## amorphous SiO2 film surface with an areal OH density of 4.1/nm², reaction Mo(CO)6 → Mo(CO)5* + CO at a full inhibitor layer of butanoic acid (bound by nPrCOOH + OH* → C4H7O2* + H2O; 3.4 per nm²), 1.45 nm² cell, gas at 10 Pa
transition-state theory on HSE06-D3(BJ)//r2SCAN+rVV10 results
remark: not checked against measurements; one patch of a glass that a learned potential made; the slab has a lower form; with estimated vibrations
log10 of the site-normalized net reaction rate in s⁻¹ at 150 °C, with competing channels neglected: -13.0
log10 of the site-normalized net reaction rate in s⁻¹ at 250 °C, with competing channels neglected: -10.6
log10 of the site-normalized net reaction rate in s⁻¹ at 350 °C, with competing channels neglected: -9.0